Computed values

When the (001) surface of MoAlB MAB phase [Cmcm] (7.7 Å film) is calculated with DFT (LDA) (remark: doubtful: it includes the strain energy of another functional's geometry), the specific surface energy is 3.18 J m⁻².